Simulation summary

Compound & Space group & System & Method & Remark & Result \\
\hline
Ga$_{2}$O$_{3}$ (amorphous) & - & O atom (neighbours Ga at 1.87 Å (which has 4 O), Ga at 1.88 Å (4 O), Ga at 1.92 Å (4 O); 3.11 Å from the defect) at an O vacancy holding one H (charge +1; as H on metal; the missing O was bonded to 3 Ga; nearest metals Ga at 1.9 Å, Ga at 2.2 Å, Ga at 2.3 Å, Ga at 3.3 Å and Ga at 3.7 Å) & r2SCAN ΔSCF & not checked against measurements; a learned potential made the glass; without the cell's charged background, about 0.2 eV higher per unit of positive charge & core-level O 1s binding-energy shift (relative to its element's mean in the defect-free film) 0.76 eV \\
a-In–Ga–Zn–O with cation ratio In:Ga:Zn = 2:2:1 & - & 12 non-hydroxyl O atoms (those within 4 Å of the defect) at interstitial H (charge -1; as a hydroxyl; nearest metals Ga at 2.4 Å, Zn at 2.4 Å, Ga at 2.6 Å, In at 2.8 Å and Zn at 2.9 Å) & r2SCAN meta-GGA & not checked against measurements; a learned potential made the glass; it may ionize in a larger cell; metals trap two of the electrons, and in HSE06 such forms are almost never as stable as charge +1; without the cell's charged background, about 0.2 eV higher per unit of positive charge & mean initial-state O 1s binding-energy shift (relative to the same atoms without the defect) -0.04 eV \\
gas-phase dissociative ionization e⁻ + IrMe(CO) → IrMe + CO⁺ + 2 e⁻ & - & - & CCSD(T)//ωB97X-D3(BJ) & not checked against measurements; includes a large, rough spin-orbit shift & thermochemical threshold energy at 0 K 16.23 eV \\
cubic AlSb & F-43m & 1/6[11-2](111) slip, in the glide set, with 2×10²⁰ free electrons per cm³ & r2SCAN meta-GGA & not checked against measurements & unstable stacking fault energy (relaxed only along the normal) 1123 mJ/m²; fraction of the slip at the energy's maximum (relaxed only along the normal) 0.5; greatest restoring stress (relaxed only along the normal) 14.71 GPa; fault energy after the whole slip (relaxed only along the normal) 27.6 mJ/m² \\
a-In–Ga–Zn–O with cation ratio In:Ga:Zn = 2:3:1 & - & In atom (with a share of the trapped electrons; neighbours O at 2.16, 2.17, 2.23 and 2.27 Å; nearest metal Ga at 2.75 Å; 1.75 Å from the defect) at an O vacancy (charge 0; the missing O was bonded to 2 In, 1 Ga and 1 Zn; nearest metals Ga at 1.6 Å, In at 1.7 Å, Zn at 2.1 Å, In at 2.5 Å and In at 3.5 Å) & LAK on r2SCAN geometries & such values missed their lab check, which had only other elements; a learned potential made the glass & quadrupole coupling C_Q of ¹¹⁵In 257 MHz; field-gradient asymmetry η 0.39 \\
gas-phase ion-pair dissociation e⁻ + SiHFBrI → SiHBrI⁺ + F⁻ + e⁻ & - & - & PBE0-D3(BJ)//ωB97X-D3(BJ) & not checked against measurements & thermochemical threshold energy at 0 K 10.49 eV \\
acid dissociation [MnF(H$_{2}$O)$_{5}$]⁺ ⇌ [MnF(OH)(H$_{2}$O)$_{4}$] + H⁺ in water & - & - & PBE0-D3(BJ)/SMD//B3LYP-D4 with 12 explicit outer waters & the same calculation in ωB97M-V/SMD missed its lab check; the method's mean absolute error on like measurements is 2.2 log units & pKa at 25 °C 8.2 \\
gaseous Ru(SiH2Cl)(C2H5)CpCl(CO) & - & - & ωB97X-D3(BJ) & - & dipole moment 5.40 D \\
Lu-doped tetragonal (P42/nmc) ZrO$_{2}$ with Lu on 12.5% of cation sites and compensating vacancies on 3.12% of O sites & - & stress-free, one quasi-random Zr28Lu4O62 cell & r2SCAN+rVV10 & not checked against measurements & shortest edge of the pseudocubic cell 5.105 Å; middle edge of the pseudocubic cell 5.111 Å; longest edge of the pseudocubic cell 5.151 Å \\
gas-phase reaction Al(hfac)3 + H2O → Al(OH)(hfac)2 + Hhfac & - & hfac: hexafluoroacetylacetonato & PBE0-D3(BJ) & not checked against measurements & reaction enthalpy at 298 K 101.7 kJ/mol; reaction entropy at 298 K and 1 bar 77 J/(mol K) \\
As dangling bond (backed by one Al, one Ga and one In) with added F near the interface of Al2O3 on As-terminated In0.5Ga0.5As(001) & - & 0.8 Å into the In0.5Ga0.5As from interface 2, the lower As-terminated (001) face of In0.5Ga0.5As against Al2O3 & HSE06 hybrid DFT & one site in one model; one charge is only metastable; a lower structure may be missing; the passivant doesn't stay bonded at the defect; the defect moves or rebonds away from this site; a nearby site is lower; a lower state of another sort isn't counted; this method missed its lab check & transition level above valence band of In0.5Ga0.5As (0/-1) -0.60 eV \\
the reaction MoOCl4* → MoOCl3* + Cl* on Mo(110) precovered with 5.3 O per nm² & - & 1.12 nm² cell & rev-vdW-DF2 & this method missed its lab check on clean surfaces' barriers; it may split as it lands; the layer rearranges into a higher form than its reference, and a lower one may exist & reverse activation barrier from the separately adsorbed products 0.89 eV \\
amorphous InGaZnO4 (cooled at 270 K/ps) & - & Zn atom (neighbours O at 1.91, 1.96, 1.99 and 2.03 Å; nearest metal Zn at 2.91 Å), defect-free, quenched sample 2 & HSE06 ΔSCF on r2SCAN geometries & not checked against measurements; a learned potential made the glass & core-level Zn 2p binding-energy shift (relative to its element's mean in the defect-free film) -0.01 eV \\
Si(001)-(2×1):H surface with SB steps of the rebonded type, bare only at the reaction site & - & reaction GeH4(g) → GeH3* + H* (dissociative adsorption) at the two atoms of the upper terrace's last dimer (bare Si and bare Si), 4.73 nm² cell & transition-state theory on RPBE//r2SCAN+rVV10 & r2SCAN+rVV10 missed its lab check on barriers & log10 of the rate of crossing the barrier in s⁻¹ (from the gas at 1 Torr, per free site, 400 °C) -0.3; log10 of the rate of crossing the barrier in s⁻¹ (from the gas at 1 Torr, per free site, 600 °C) 0.5; log10 of the rate of crossing the barrier in s⁻¹ (from the gas at 1 Torr, per free site, 800 °C) 1.0; log10 of the rate of crossing the barrier in s⁻¹ (from the gas at 1 Torr, per free site, 1000 °C) 1.4 \\
amorphous InZnO_x (In/Zn = 1/2) & - & O atom (neighbours Zn at 1.96 Å (which has 4 O), In at 2.13 Å (5 O), Zn at 2.18 Å (5 O), In at 2.20 Å (5 O); 2.79 Å from the defect) at an O vacancy (charge +1; the missing O was bonded to 3 In and 2 Zn; nearest metals Zn at 1.8 Å, In at 2.2 Å, In at 2.4 Å, Zn at 2.5 Å and In at 2.7 Å) & HSE06 on r2SCAN geometries & a learned potential made the glass; it may ionize in a larger cell; this form is never the stable one in HSE06 & net s spin on the atom (in its PAW sphere) 0.006 electrons; net p spin on the atom (in its PAW sphere) 0.033 electrons \\
Cl* on Al-terminated RuAl(100) with O preadsorbed at a coverage of 20.5 nm⁻² & - & 1.07 nm² cell & RPBE//rev-vdW-DF2 & the same calculation in rev-vdW-DF2 missed its lab check on clean surfaces; the surface itself rearranges; the layer rearranges into a lower form than its reference; may include a further rebuilding of the surface & adsorption energy (negative if bound) -2.40 eV; change in adsorption energy from the clean surface (positive if weaker) 1.51 eV \\
amorphous InGaO_x (In/Ga = 1/1) & - & O atom (bonded to 2 In and 1 Ga; 3.03 Å from the defect) at interstitial H (charge -1; as H on metal; nearest metals Ga at 1.7 Å, In at 2.0 Å, Ga at 2.7 Å, In at 3.3 Å and In at 3.3 Å) & r2SCAN meta-GGA & not checked against measurements; a learned potential made the glass; usually not the lowest form at this charge; without the cell's charged background, about 0.2 eV higher per unit of positive charge; with the core hole its sign may differ & initial-state O 1s binding-energy shift (relative to its element's mean in the defect-free film) -0.24 eV; initial-state O 1s binding-energy shift (relative to the same atom without the defect) 0.03 eV \\
AlH(N(CH3)2)2 adsorbed on Al-terminated Al3Ta(110) & - & - & RPBE//rev-vdW-DF2 & the same calculation in rev-vdW-DF2 missed its lab check & adsorption energy (negative if bound) -1.71 eV; formation energy (against Al(s), CH4(g), NH3(g) and H2(g)) 2.85 eV \\
the 180° domain wall on (010) in polar orthorhombic (Pca21) Zr0.929Ce0.071O2 & - & with the tetragonal pattern reversed and the polar layers in register, which is locally Pbca, one random arrangement of 168 sites & PBEsol on r2SCAN+rVV10 geometries & not checked against measurements & wall energy -18 mJ/m²; mean barrier for the wall to move one step, held flat (with oxygen crossing the cation plane) 214 mJ/m² \\
the gas-phase dissociative electron attachment e⁻ + WH → W⁻ + H & - & - & CCSD(T)//ωB97X-D3(BJ) & not checked against measurements & thermochemical threshold energy at 0 K 1.71 eV \\
gaseous SnH(OMe)2 & - & name: hydridodimethoxotin & ωB97M-V without VV10//ωB97X-D3(BJ) & - & dipole moment 1.80 D \\
gas-phase ligand exchange Pt(CH3)3Cp + SiH2Cl2 → Pt(CH3)2CpCl + SiH2ClCH3 & - & - & ωB97M-V//ωB97X-D3(BJ) & - & Eckart tunneling factor at the highest transition state (100 °C) 1; Eckart tunneling factor at the highest transition state (200 °C) 1; Eckart tunneling factor at the highest transition state (300 °C) 1; Eckart tunneling factor at the highest transition state (400 °C) 1 \\
oxygen interstitial in an amorphous HfO$_{2}$ capacitor stack with W(110) electrodes & - & 1.2 Å from the electrode's outer plane at interface 1, 8.8×10¹³ per cm² & HSE06 hybrid DFT & one site in one model; includes a wider rearrangement of the stack; only its sign was checked against measurements & shift of the electron barrier (positive if the effective work function rises) 0.03 eV \\
cubic AlNi & Pm-3m & suspended (111)-oriented film, 0.74 nm in thickness,, 9 atomic layers, both faces Al-terminated, with 7.1 H atoms/nm² adsorbed in an ordered layer on the top face, 300 K, current along [1-21] & RPBE on rescaled r2SCAN geometries & not checked against measurements & ballistic conductance per width 7.06 G₀/nm; ballistic conductance per cross-sectional area 0.722 ×10¹⁵ S/m²; ratio to the bulk's ballistic conductance per area 0.712; ratio to the bulk's conductivity (at the same constant relaxation time) 0.573; ratio to the clean film's ballistic conductance (along the same crystal direction) 0.718 \\
w-GaN:Sc with Sc at 20.8% of cation sites & - & stress-free, one quasi-random Ga38Sc10N48 cell, uniform polarization reversal through the layered hexagonal structure & DFT-LDA & the same calculation in r2SCAN+rVV10 missed its lab check; real films switch at far lower fields & intrinsic coercive field from the path's steepest slope (forward) 27.7 MV/cm; intrinsic coercive field from the path's steepest slope (backward) 27.8 MV/cm \\
dissociative electron attachment to gas-phase SiS producing Si⁻ and S & - & - & CCSD(T)//ωB97X-D3(BJ) & not checked against measurements & thermochemical threshold energy at 0 K 4.80 eV \\
corundum (Al$_{2}$O$_{3}$) & - & $\mathrm{Ir_{Al}}$ defect, net spin 1 μB at charge -3 and 0 μB at charge -4 & r2SCAN + one-dimensional multiphonon theory with HSE06 coupling & one charge is never the lowest (negative U); an unsure charge correction; one vibration describes it poorly; the repulsion is overstated; such values missed their lab check badly, and real capture can be far faster & direct multiphonon capture cross-section at 300 K (electron capture at charge -3) 5.4e-19 cm² \\
CO over Ru(0001) partly covered by a (2×2) O adlayer of one-quarter monolayer in hcp threefold hollows & - & coverage 0.99 per nm², intact & r2SCAN+rVV10 & - & net Bader charge on the adsorbate -0.20 e; work function change on adsorption 0.21 eV \\
the gas-phase dissociative ionization e⁻ + HfClBr3 → HfBr3 + Cl⁺ + 2 e⁻ & - & - & CCSD(T)//ωB97X-D3(BJ) & not checked against measurements & thermochemical threshold energy at 0 K 18.09 eV \\
hexagonal Si$_{3}$Ti$_{5}$ & P6$_{3}$/mcm & $\mathrm{Na_{Si}}$ defect & RPBE on r2SCAN geometries & not checked against measurements & solution energy (against bulk Na and bulk Si) 5.52 eV \\
gas-phase ligand exchange Ir(EtCp)(chd) + AlH3 → IrH(chd) + AlH2(EtCp) & - & chd: 1,3-cyclohexadiene & PW6B95-D3(BJ)//ωB97X-D3(BJ) & not checked against measurements & transition-state enthalpy at 298 K (relative to the separated reactants, singlet path, step 1 of 2) 28.8 kJ/mol \\
tetragonal Al$_{3}$V & I4/mmm & $\mathrm{Al_{i}}$ defect, Al-Al dumbbell on Al's site, oriented about ⟨001⟩, D022 structure & RPBE + dilute-defect thermodynamics with r2SCAN vibrations & not checked against measurements & log10 of the equilibrium concentration per lattice site at 400 °C (stoichiometric crystal) -32.2; log10 of the equilibrium concentration per lattice site at 400 °C (0.2 at.% excess Al) -30.3; log10 of the equilibrium concentration per lattice site at 400 °C (0.2 at.% excess V) -33.6 \\